crystal  symmetry  case  functional  calculated E$_{g}$ [eV]  measured
hexagonal NbMoCuAl$_{3}$  P6$_{3}$mc, hexagonal  -  PBEsol+DMFT  0.00  -
monoclinic ordered Sc$_{3}$Hf$_{0.5}$Zr$_{0.5}$O$_{6}$  Pm, monoclinic  -  TASK  0.00  -
orthorhombic NbNiSi  Pnma, orthorhombic  -  WC  0.00  -
FInO$_3$Se(001) surface  #2  film thickness 6.5 Å  DFT (PBEsol)  3.30  -
tetragonal ZrAgIn$_{2}$  P4/mmm, tetragonal  -  HSE06 hybrid DFT  0.00  -
ZrAgAl  -  (100) surface slab, approx. thickness 11 Å, Zn instead of the outermost Ag  HSE06 hybrid DFT  0.00  -
monoclinic ordered Al$_{0.25}$In$_{0.75}$Br$_{3}$  C2, monoclinic  -  HSE06+D3  3.92  -
monoclinic MnOF$_{2}$(010) slab  P2$_{1}$/c, monoclinic  t$_{film}$ = 9.8 Å  PBEsol+DMFT  0.00  -
NbCoPb  F-43m  -  DFT (PBEsol)  0.97  -
rhombohedral Al$_{2}$B$_{3}$P$_{4}$As(11$\bar{2}$0) slab  R3m, rhombohedral  t$_{film}$ = 3.5 Å  HISS  1.79  -
tetragonal SrRuAgP  P4/nmm, tetragonal  -  HSE06 hybrid DFT  0.00  -
orthorhombic ordered Sn$_{0.4}$Ge$_{0.6}$Se$_{0.2}$Te$_{0.8}$(100) slab  Imm2, orthorhombic  t$_{film}$ = 6.3 Å  DFT (PBEsol)  0.00  -
orthorhombic Ta$_{2}$Pd(001) slab  Fmmm, orthorhombic  t$_{film}$ = 12.8 Å  HSE06 hybrid DFT  0.00  -
Pd$_{2}$Au$_{4}$In$_{3}$  -  (001) surface slab, approximately 8 Å thick, indexed in the unit cell of the ordered structure  HSE06 hybrid DFT  0.00  -
monoclinic Zr$_{5}$NbB$_{5}$  C2/m, monoclinic  -  r2SCAN+SOC  0.00  -
orthorhombic CaZnIn$_{4}$(110) slab  Cmcm, orthorhombic  t$_{film}$ = 8.6 Å  DFT (PBEsol)  0.00  -
tetragonal ordered Hf$_{0.8}$Zr$_{0.2}$C(110) slab  I4/mmm, tetragonal  t$_{film}$ = 6.9 Å  r2SCAN meta-GGA  0.00  -
orthorhombic YAuSi(001) slab  Pnma, orthorhombic  t$_{film}$ = 3.9 Å  r2SCAN meta-GGA  0.00  -
monoclinic Ta$_{2}$Pd$_{4}$Au$_{3}$(100) slab  C2/m, monoclinic  t$_{film}$ = 8.4 Å  HSE06 hybrid DFT  0.00  -
orthorhombic Ce$_{2}$U$_{2}$B$_{3}$C$_{5}$  Pmm2, orthorhombic  -  HSE06 hybrid DFT  0.00  -
YMnGe  -  (001) surface slab, slab thickness of about 14 Å, indexed in the ordered cell, Y atoms nearest the surface replaced with La  r2SCAN meta-GGA  0.00  -
TaRh  -  (001) surface slab, approximately 11 Å in thickness, {0001}-oriented with respect to the parent hexagonal axes  mBEEF  0.00  -
NiAs-type PtSn  P6$_{3}$/mmc, hexagonal  -  HSE06 hybrid DFT  0.00  band gap 0 eV (B8_1, a metal, no gap)
tetragonal CaBiO$_{2}$I(100) slab  I4mm, tetragonal  t$_{film}$ = 9.9 Å  HISS+SOC  1.19  -